First-principles data

Within PBEsol, tetragonal Fe2Sn3Si in I4mm is found to have a ΔH_mix relative to FeSi2 (P4/mmm) and FeSn2 (P4/mmm) of 86.85 meV atom⁻¹ and a Poisson's ratio from the Hill-averaged bulk and shear moduli of 0.331.